DFT results

According to DD-PBE0 on HSE06 geometries, a beryllium interstitial defect (Be_{i}) in diamond cubic Si (space group Fd-3m) (charge +1, spin 1/2, about D3d symmetry, nucleus: Si with 4 Si at 2.35 to 2.36 Å, 5.25 Å from the atom with the most spin, mean of 6 alike) (remark: the isotropic part lacks core polarization) has an isotropic HFCC of ²⁹Si of -9.52 MHz and an anisotropic HF interaction constant b for ²⁹Si (defined by A∥ = a + 2b) of -0.33 MHz.
At the r²SCAN on HSE06 geometries level, interstitial silicon (Si_{i}) in 3C-SiC (space group F-43m) (3C polytype, charge +3, spin 1/2, about C3v symmetry, nucleus: Si with 4 C at 1.82 to 1.83 Å and 6 Si at 2.38 to 2.40 Å, part of the defect and with the most spin) (remark: the cell is far too small for this state; the isotropic part lacks core polarization) shows an isotropic HFCC of ²⁹Si of -3.71 MHz and an anisotropic HF interaction constant b for ²⁹Si (defined by A∥ = a + 2b) of -2.58 MHz.